{"formula": "amorphous In-Ga oxide (In:Ga = 1:2)", "case": "O atom (bonded to 3 Ga at 1.91 to 1.93 Å), defect-free, quenched sample 2", "xc": "r2SCAN with semicore states", "remark": "such values missed their lab check; a learned potential made the glass", "C_Q(¹⁷O) [MHz]": 5.69}
{"formula": "AlB2-type hafnium diboride", "case": "structure optimized with r2SCAN", "xc": "PBEsol + Boltzmann transport with a constant mean free path", "remark": "the same calculation in r2SCAN missed its lab check", "295 K ordinary Hall coeff. (low field, B along a, − for electrons, + for holes) [×10⁻¹⁰ m³/C]": -17.6, "ordinary weak-field Hall coefficient at 295 K with the field along the c axis (negative for electron-like carriers) [×10⁻¹⁰ m³/C]": -10.7, "orientationally averaged weak-field ordinary Hall coefficient at 295 K [×10⁻¹⁰ m³/C]": -15.3}
{"formula": "a 5-atom Mo cluster on bare TaC(100)", "case": "unreacted with the surface", "xc": "r2SCAN+rVV10", "remark": "this method missed its lab check", "energy of the heaped or upright form less the flat-lying form [eV]": -0.16}
{"formula": "gaseous Ta(NMe2)4", "case": "name: tetrakis(dimethylamido)tantalum", "xc": "PBE0-D3(BJ)//ωB97X-D3(BJ)", "remark": "not checked against measurements", "ionisation energy (vertical) [eV]": 5.04, "adiabatic ionization potential [eV]": 4.30}
{"formula": "amorphous Al2O3 on monolayer MoS2", "case": "O atom (bonded to 3 Al at 1.72 to 1.82 Å; 2.4 Å from the defect's centre; 2.6 Å into the amorphous Al2O3 from the interface) at an O dangling bond (backed by one Al) (charge -1; 1.3 Å into the amorphous Al2O3 from the interface) in a stack", "xc": "HSE06 ΔSCF on HSE06+D3(BJ) geometries", "remark": "atoms' shifts narrowly missed their lab check; one small model of the interface", "oxygen 1s binding energy minus its average over the interior of the amorphous Al2O3 lacking the defect [eV]": -0.10}
{"formula": "gaseous InH3(NMe3)", "case": "name: trihydrido(trimethylamine)indium", "xc": "B2GP-PLYP-D3(BJ)//ωB97X-D3(BJ)", "remark": "not checked against measurements; the ion is at best metastable; a dipole-bound anion wouldn't show in this basis", "AEA to a weakly bound anionic complex of fragments [eV]": -0.37}
{"formula": "baddeleyite-type hafnium(IV) oxide", "case": "Co(i), most stable configuration on the diffusion path", "xc": "HSE06", "remark": "a rival form or path lies close; the supercell may bias an open shell's anisotropy; not checked against measurements", "algebraically smallest eigenvalue of P_ij, the elastic dipole tensor, in the +2 charge state with E_F at the valence-band edge (positive if the crystal expands) [eV]": 1.0, "intermediate principal double-force moment of the defect (elastic dipole, positive = expansive), charge +2, Fermi level at the top of the valence band [eV]": 7.9, "largest principal value of the elastic dipole tensor in charge state +2 with the Fermi level at the VBM (positive for lattice expansion) [eV]": 13.1}
{"formula": "In3AlAs4", "sg": "#215", "case": "P(In), ordered alloy", "xc": "DD-RSH-CAM", "nearest-neighbor P-As distance (charge state +2) [Å]": 2.37, "Δr(P) from the lattice site, q = +2 [Å]": 0.02}
{"formula": "AlAs (aluminium arsenide)", "case": "Sb(Al), q = +2, defect density 1×10²⁰ cm⁻³, without phonon-carrier scattering", "xc": "PBEsol (partly with r2SCAN force constants) + T-matrix and Boltzmann transport", "remark": "the same calculation in r2SCAN missed its lab check on dopants that give free carriers; the defect's scattering is probably a little low; from a small supercell, whose images affect the defect strongly", "κ_lat at 300 K with the defect modeled as a pure force-constant perturbation [W m-1 K-1]": 49.1}
{"formula": "gas-phase dissociative electron attachment e⁻ + Cu(acac)(CO) → Cu(CO)⁻ (as loosely held pieces) + acac", "case": "acac: acetylacetonato", "xc": "ωB97M-V//ωB97X-D3(BJ)", "remark": "not checked against measurements; a ground state's spin is unsure", "thermochemical onset at 0 K [eV]": 3.66}
{"formula": "Ti:HfO2 in the non-polar Pbcn phase, 6.25% Ti on cation sites", "case": "epitaxial constraint: polar phase (001), biaxial strain -2%, orientation of lowest energy for this phase, 1 SQS, Hf30Ti2O64", "xc": "r2SCAN+rVV10", "remark": "not checked against measurements", "energy relative to the polar o-phase (Pca2_1) film [meV per formula unit]": 7.7}
{"formula": "InGaZnO4 in a low-density amorphous state at 4.75 g/cm³", "case": "O atom (bonded to 2 In and 1 Ga; 3.94 Å from the defect) at interstitial H (charge -1; as a hydroxyl; nearest metals Zn at 2.5 Å, In at 2.8 Å, Ga at 2.9 Å, In at 2.9 Å and Ga at 3.5 Å)", "xc": "r2SCAN", "remark": "not checked against measurements; a learned potential made the glass; it may ionize in a larger cell; metals trap two of the electrons, and in HSE06 such forms are almost never as stable as charge +1; includes a lasting rearrangement of the glass; without the cell's charged background, about 0.2 eV higher per unit of positive charge; with the core hole its sign may differ", "initial-state oxygen 1s core-electron binding energy minus its mean value in the film without defects [eV]": -0.28, "initial-state contribution to the O 1s binding energy shift, referenced to the same atom with no defect present [eV]": -0.23}
{"formula": "*CH2CH2CCCHCHC → *CHCH2CCCHCHC + *H over Ir(211)", "xc": "harmonic transition-state theory on r2SCAN+rVV10//rev-vdW-DF2", "remark": "the same calculation in rev-vdW-DF2 missed its lab check on barriers", "log10 k_fwd (s⁻¹) at 200 °C": 11.0, "log10 k_fwd (s⁻¹) at 300 °C": 11.4, "log10 k_fwd (s⁻¹) at 400 °C": 11.7, "log10 of the reverse rate constant in s⁻¹ at 300 °C, per site at unit coverages": 6.8}
{"formula": "N on O's site in amorphous In-Ga-Zn oxide (In:Ga:Zn = 2:1:1)", "case": "at an O site originally bonded to Ga at 1.84 Å, Zn at 1.86 Å, In at 2.14 Å", "xc": "HSE06 (relaxed in HSE06)", "remark": "a learned potential made the glass; not checked against measurements, and a related check on crystals missed; one site in one model; includes a lasting rearrangement of the glass", "effective Hubbard correlation energy U of the defect [eV]": -0.76}
{"formula": "MoO2(C2H4)I* → MoO2I* + C2H4* on Mo(110)", "xc": "harmonic transition-state theory on rev-vdW-DF2", "remark": "this method missed its lab check on barriers; a bond is so stretched that an adsorbate may be little more than its pieces", "log10 of the reverse rate constant in s⁻¹ at 300 °C, per site at unit coverages": 3.1}
{"formula": "a-SiOC (9 at.% C, H-free, Si42C10O64 supercell)", "case": "reaction Si-O + HF → Si-F + H-O of one molecule with one Si-O bond, breaking one 1.67 Å bond, chosen for its low saddle-point energy, between an attacked Si with 4 O ligands and a leaving O linking 2 Si at an angle of 133°", "xc": "r2SCAN on r2SCAN+rVV10 geometries", "remark": "barely checked against measurements; the glass is a bond-switching model; probably about 0.2 eV too low, to judge by coupled cluster on molecules", "ΔE‡ (relative to the separated gas molecule and glass) [eV]": 0.18, "barrier to reaction from the molecule's energetically most favourable state beside the bond [eV]": 0.61}
{"formula": "Co(acac)2 + AlH3 → CoH(acac) + AlH2(acac) ligand-transfer reaction in the gas phase", "case": "acac: acetylacetonate", "xc": "transition-state theory with Eckart tunneling on PBE0-D3(BJ)//ωB97X-D3(BJ)", "remark": "not checked against measurements; in ωB97M-V at 300 °C it's limited by collisions, so only an upper bound; one step's saddle wasn't found in DFT; overstated, as the saddle lies below the reactants", "log10 k at 100 °C (high-pressure limit, k in cm³ molecule⁻¹ s⁻¹)": -9.4, "log10 k at 200 °C (high-pressure limit, k in cm³ molecule⁻¹ s⁻¹)": -9.3, "log10 k at 300 °C (high-pressure limit, k in cm³ molecule⁻¹ s⁻¹)": -9.3, "log10 k at 400 °C (high-pressure limit, k in cm³ molecule⁻¹ s⁻¹)": -9.2}
{"formula": "bcc Mo(110) / 4 atomic planes of W2N (fcc metal with ordered N in half of its octahedral holes)(001) / bcc Mo(110) junction", "case": "bottom layer first, near-coincidence cell with 8, 3 and 8 surface unit cells, strain no more than 2.6%, twist angles between neighbouring crystals' close-packed directions θ_1 = 8°, θ_2 = 8°", "xc": "r2SCAN", "remark": "an idealized interface; a layer is distorted or partly rebuilt; a lower structure may exist", "Q_Bader/A of the lower Mo [e/nm²]": 1.9, "areal Bader charge density of the W2N [e/nm²]": -4.5, "net Bader charge per unit area of the upper Mo [e/nm²]": 2.6}
{"formula": "bare Cu(111)", "case": "reaction [C4H9S]* + MoO2Cl2 → Cl* + [C4H9S]MoO2Cl at a full inhibitor layer of butanethiol (bound by BuSH → C4H9S* + ½ H2; 6.1 per nm²), less one molecule per cell,, 1.48 nm² cell", "xc": "rev-vdW-DF2//r2SCAN+rVV10", "remark": "not checked against measurements", "reaction energy from the separated reactants to the adsorbed products [eV]": -0.58, "reaction energy from the separated reactants to the separated products [eV]": 0.46}
{"formula": "Pca2_1 Hf0.5Zr0.5O2 (100) slab in vacuum (8 cation layers)", "case": "adsorbate-free, polar along c, Hf and Zr ordered in alternate layers", "xc": "r2SCAN+rVV10", "remark": "not checked against measurements", "mean cation–anion bond length in cation layer 7 (numbered from the positively polarized face) [Å]": 2.118, "mean cation–anion bond length in cation layer 8 (numbered from the positively polarized face) [Å]": 2.051}
{"formula": "a 6-atom Ti cluster on bare MgO(100)", "case": "unreacted with the surface", "xc": "HSE06+D3(BJ)//r2SCAN+rVV10", "remark": "the same calculation in r2SCAN+rVV10 missed its lab check", "energy of the heaped or upright form less the flat-lying form [eV]": -0.60}
{"formula": "gas-phase dissociation GaMe(OH)2⁺ → Ga(OH)2⁺ + CH3", "xc": "ωB97M-V//ωB97X-D3(BJ)", "remark": "not checked against measurements", "E_diss at 0 K [eV]": 1.00}
{"formula": "gas-phase reaction RuF3 + SiH4 → RuHF2 + SiH3F", "xc": "CCSD(T)//PBE0-D3(BJ)", "remark": "not checked against measurements; the reactants first form a complex; oxidative addition wasn't searched", "ΔH^‡ at 298 K for one step, referenced to isolated reactants [kJ/mol]": -40.3}
{"formula": "SiGe (F-43m) at a substitutional Sn doping level of 3.7×10²⁰ cm⁻³ (Si-site dopant fraction x = 1.56%)", "case": "ordered-alloy model without spin-orbit coupling, periodic arrangement of neutral dopant atoms, undoped bulk r2SCAN cell dimensions", "xc": "LAK on r2SCAN geometries", "remark": "not checked against measurements", "height of the L valley above the bottom of the conduction band in the pure host [eV]": 0.451, "change from undoped to doped in the band-edge-referenced energy of the L conduction valley [eV]": -0.007}
{"formula": "amorphous Al2O3 with 7.2 OH per 100 Å² of surface", "case": "WCl5 adsorbed on a full inhibitor layer of acetic acid (bound by AcOH + OH* → C2H3O2* + H2O; 5.4 per nm²), less one molecule per cell,, 10 Pa gas pressure, 1.11 nm² cell", "xc": "transition-state theory on optB88-vdW//r2SCAN+rVV10", "remark": "not checked against measurements; one patch of a glass that a learned potential made; the reference layer relaxed to a lower form; the slab has a lower form; with estimated vibrations", "log10 of the equilibrium fractional coverage by the intact molecule at 400 °C, ignoring reactions": -2.6}
{"formula": "p(2×2) asymmetric-dimer reconstruction of clean Si(100)", "case": "C atom (in C2H6N; bonded to 3 H and N; one of 2 alike) of the adsorbed product of the step HfCp(NMe2)3 → Hf(C5H5)(NMe2)2* + NMe2*, 0.85 nm⁻² coverage", "xc": "PBEsol ΔSCF on r2SCAN+rVV10 geometries", "remark": "its lab check passed, but had no case like this; the product may have lower forms", "C 1s BE (vs. E_vac of the adsorbate-free surface, one-point calibration to experiment) [eV]": 290.38}
{"formula": "the gas-phase dissociation AlCl(NCO)⁺ → AlCl⁺ + NCO", "xc": "ωB97M-V//ωB97X-D3(BJ)", "remark": "not checked against measurements", "E_diss at 0 K [eV]": 4.65}
{"formula": "rutile germanium(IV) oxide", "case": "C(O), uncharged", "xc": "r2SCAN", "C–Ge interatomic distance (3 closest Ge neighbours) [Å]": 1.95, "force constant k of the C–Ge stretch (3 nearest Ge atoms) [eV/Å²]": 14.5}
{"formula": "the gas-phase dissociative ionization e⁻ + TaCl4(OSiH3) → TaCl3(OSiH3)⁺ + Cl + 2 e⁻", "xc": "r2SCAN-D4//ωB97X-D3(BJ)", "remark": "not checked against measurements", "thermochemical onset at 0 K [eV]": 10.39}
{"formula": "polar orthorhombic (Pca21) HfO2 with Be on 3.12% of the cation sites and compensating vacancies on 1.56% of the O sites", "case": "stress-free, one quasi-random Hf31BeO63 cell, uniform polarization reversal with oxygen crossing the cation planes, through Pbcm", "xc": "r2SCAN+rVV10", "mean anion travel with respect to the cation sublattice [Å]": 0.724, "average dynamical charge per anion along the switching path [e]": -2.04}
{"formula": "wurtzite-structure GaN with 8.33% of its cation sites occupied by Sc", "case": "no applied stress, one SQS realization with cell contents Ga44Sc4N48, uniformly poled (one domain)", "xc": "LDA", "remark": "the same calculation in r2SCAN+rVV10 missed its lab check", "piezo coefficient d33 [pm/V]": 4.1, "piezo coefficient d31 [pm/V]": -2.0, "piezo coefficient d15 [pm/V]": -3.5, "clamped-film piezoelectric coefficient d33,f along c [pm/V]": 2.85}
{"formula": "amorphous In-Ga-Zn-O (In:Ga:Zn = 1:4:1)", "case": "Ga atom (neighbours O at 1.84, 1.85 and 1.85 Å; H at 1.54 Å; nearest metal Zn at 2.90 Å; 1.54 Å from the defect) at an O vacancy holding one H (charge -1; as H on metal; the missing O was bonded to 1 In and 2 Ga; nearest metals Ga at 1.5 Å, In at 1.6 Å, Ga at 2.3 Å, Ga at 3.3 Å and Zn at 3.6 Å)", "xc": "r2SCAN", "remark": "not checked against measurements; a learned potential made the glass; metals trap two of the electrons, and in HSE06 such forms are almost never as stable as charge +1; without the cell's charged background, about 0.2 eV higher per unit of positive charge; with the core hole its sign may differ", "initial-state gallium 1s core-electron binding energy minus its mean value in the film without defects [eV]": -0.15, "initial-state contribution to the Ga 1s binding energy shift, referenced to the same atom with no defect present [eV]": -0.16}